Simulation summary

Within r2SCAN+rVV10, HBr adsorbed on the clean Nb(110) surface (molecularly adsorbed at 0.81 per nm²) (remark: at best metastable, as a reacted form is lower in r2SCAN+rVV10) is found to have a shortest interfacial Br-Nb bond, adsorbate Br to substrate Nb of 2.81 Å and a maximum change in Br–H bond length upon adsorption of 0.030 Å.